We ran r²SCAN+D3(BJ)-ATM+SOC on the (10-10) surface of KSrSb (P63/mmc) (5.0 Å film) (remark: doubtful: it includes the strain energy of another functional's geometry) and found that its surface energy is 0.95 J/m².
When MnNi3 (No. 166) is calculated with r²SCAN, the near-Fermi-level density of states (DOS, window half-width ≈ 0.4 eV) is 0.689 states/eV per atom, the spin polarisation near the Fermi level is -44.45 % and the largest atomic spin magnetic moment is 3.613 μB. Measurements on MnNi3 (Cu3Au type, ordered, Pm-3m) find an ordered moment of 3.18 μB (for Mn, 298 K, neutron diffraction).